Calculated properties

Sc6AgC3 (P2_1/m) by r²SCAN => elastic constant (C11) 157 GPa, elastic constant (C12) 72.7 GPa, elastic constant (C13) 61.5 GPa, elastic constant (C22) 198 GPa, elastic constant (C23) 50.6 GPa, elastic constant (C33) 169 GPa